| Crystal | System | Method | Remark | Result |
|---|---|---|---|---|
| Al–Mo pair (neutral atoms, isolated) | lowest-energy state found, ratio of the interatomic potential to the unscreened nuclear repulsion | scalar-relativistic r2SCAN | not checked against measurements | interatomic screening function at 0.2 Å separation 0.257; interatomic screening function at 0.25 Å separation 0.197; interatomic screening function at 0.3 Å separation 0.154; interatomic screening function at 0.35 Å separation 0.124; interatomic screening function at 0.4 Å separation 0.102; interatomic screening function at 0.45 Å separation 0.0840 |
| Ar–Ca pair (neutral atoms, isolated) | lowest-energy state found, ratio of the interatomic potential to the unscreened nuclear repulsion | scalar-relativistic r2SCAN | not checked against measurements | interatomic screening function at 1.1 Å separation 0.0140; interatomic screening function at 1.2 Å separation 0.0110; interatomic screening function at 1.3 Å separation 0.00854; interatomic screening function at 1.4 Å separation 0.00660; interatomic screening function at 1.5 Å separation 0.00506; interatomic screening function at 1.6 Å separation 0.00383 |
| Tc–Hf pair (neutral atoms, isolated) | lowest-energy state found, ratio of the interatomic potential to the unscreened nuclear repulsion | scalar-relativistic r2SCAN | not checked against measurements | interatomic screening function at 0.8 Å separation 0.0107; interatomic screening function at 0.9 Å separation 0.00707; interatomic screening function at 1 Å separation 0.00463 |
| O–Pb pair (neutral atoms, isolated) | lowest-energy state found, ratio of the interatomic potential to the unscreened nuclear repulsion | scalar-relativistic r2SCAN | not checked against measurements | interatomic screening function at 0.5 Å separation 0.0551; interatomic screening function at 0.6 Å separation 0.0370; interatomic screening function at 0.7 Å separation 0.0251; interatomic screening function at 0.8 Å separation 0.0173 |
| Si–Sn pair (neutral atoms, isolated) | lowest-energy state found, ratio of the interatomic potential to the unscreened nuclear repulsion | scalar-relativistic r2SCAN | not checked against measurements | interatomic screening function at 2.2 Å separation -0.000527 |
| Se–Nb pair (neutral atoms, isolated) | lowest-energy state found, ratio of the interatomic potential to the unscreened nuclear repulsion | scalar-relativistic r2SCAN | not checked against measurements | interatomic screening function at 0.3 Å separation 0.132; interatomic screening function at 0.35 Å separation 0.103; interatomic screening function at 0.4 Å separation 0.0816; interatomic screening function at 0.45 Å separation 0.0664; interatomic screening function at 0.5 Å separation 0.0542; interatomic screening function at 0.6 Å separation 0.0344 |
| Li–Co pair (neutral atoms, isolated) | lowest-energy state found, ratio of the interatomic potential to the unscreened nuclear repulsion | scalar-relativistic r2SCAN | not checked against measurements; r2SCAN's free Co atom has a configuration that isn't the lowest in CCSD(T) | interatomic screening function at 1.8 Å separation -0.00139; interatomic screening function at 2 Å separation -0.00240 |
| Cl–Mo pair (neutral atoms, isolated) | lowest-energy state found, ratio of the interatomic potential to the unscreened nuclear repulsion | scalar-relativistic r2SCAN | not checked against measurements | interatomic screening function at 1.2 Å separation 0.00558; interatomic screening function at 1.3 Å separation 0.00383; interatomic screening function at 1.4 Å separation 0.00257; interatomic screening function at 1.5 Å separation 0.00161; interatomic screening function at 1.6 Å separation 0.000877; interatomic screening function at 1.8 Å separation -7.83e-05 |